First-principles data

Compound & Space group & Theory & Remark & Net moment [μB per atom] & observed \\
\hline
Co2FeSi & Fm-3m & B3LYP & - & 1.50 & saturation moment per atom 1.5 μB (L2_1, 5 K, bulk, prepared at 1000 C) \\
double perovskite cesium sodium iron chloride & Fm-3m & GGA-PBEsol & in its own antiferromagnetic order & 0.00 & - \\